We ran PBEsol on HSE06 geometries on a substitutional Nb atom (NbSi) in Si (charge 0, spin 1/2, about D2d symmetry, nucleus: Si with 4 Si at 2.35 to 2.36 Å, 7.7 Å from the atom with the most spin, mean of 8 alike) and found that its net spin on the atom (in its Voronoi cell) is 0.001 electrons.